First-principles data

compound & symmetry & case & method & result \\
\hline
WVS4 & P-6m2 & Sb substituting for S (next to 3 W), 1 in 16 & PBE+D3(BJ) & unit-cell edge length a 3.155 Å; cell parameter along the c axis 11.85 Å; mean dopant-site bond length (CN = 3) 2.803 Å; ΔV$_{atom}$/V$_{atom}$ 0.585 % \\
In$_3$AlGa$_2$P$_3$As$_3$ & P31m & - & DFT-r2SCAN & m$_e$* 0.10 m_0 \\
Pd2SiGe & Pmc21 & (010) surface, 6.2 Å film & DFT-PBEsol & surface energy σ 1.71 J m⁻² \\
TeSe & P4/mmm & - & optB88-vdW & mean atomic volume 28.8 A^3/atom \\